Calculated properties

Compound & Functional & Form. energy w.r.t. the atom in c-Si [eV] & ΔE of the hop [eV] \\
\hline
P hopping along Si⁰-Si¹⁺-O at a thick Si(001)/SiO2 interface, model D (entry 38: Si-Si 2.33 Å, Si-O-Si 145°) at -3.0% strain & HSE06 (CP2K, on a learned potential's structure) & 2.85 & -0.428 \\
K hopping along O-Si⁴⁺-O at a Si(111)/SiO2 interface, model A (around 22: Si-O-Si 141° and 128°) at -2.4% strain & PET-MAD (a learned potential) & -7.43 & 4.36 \\